| Crystal | Space group | Case | Method | Result |
|---|---|---|---|---|
| Co₂Fe | P3̄m1, trigonal | substitutional Pt on the Fe site (Pt(Fe)), doped with 25% platinum | PBEsol | a-axis length 2.515 Å; lattice parameter c 6.124 Å; doped-site bond distance d_avg, averaged over the 12 nearest neighbours 2.536 Å; relative variation of the volume per atom 3.875 % |
| HfTiGe2Si2 | F222 | - | r²SCAN | a-axis length 5.024 Å; lattice constant b 8.621 Å; lattice parameter c 8.813 Å |
| Tl₅CdLi₆ | P3m1, trigonal | - | PBEsol | a-axis length 4.795 Å; lattice parameter c 12.15 Å |
| ordered CdS₀.₅Se₀.₅ | R3̄m, rhombohedral | - | PBE | a-axis length 3.973 Å; lattice parameter c 19.50 Å |
| WSnS₂Se₂ | P3m1, trigonal | - | rVV10 | a-axis length 3.495 Å; lattice parameter c 12.68 Å; mass per unit volume 6.496 g/cm³; mean distance to the closest neighbouring atom 2.594 Å; average distance from Se to its 3 nearest neighbors 2.686 Å |
| ordered Mg₀.₂₅Zn₀.₇₅O | Pm, monoclinic | substitutional N on the O site (N(O)) (site 4 of 4), doped with 25% nitrogen | PBE | a-axis length 5.353 Å; lattice constant b 3.212 Å; lattice parameter c 5.731 Å; doped-site bond distance d_avg, averaged over the 4 nearest neighbours 1.993 Å; relative variation of the volume per atom 0.214 % |
| MoTaS₂Se₂ | P6̄m2, hexagonal | - | PBE+D3(BJ) | a-axis length 3.290 Å; lattice parameter c 12.30 Å |
| HfZrMo4 | F-43m | - | PBE | a-axis length 7.593 Å |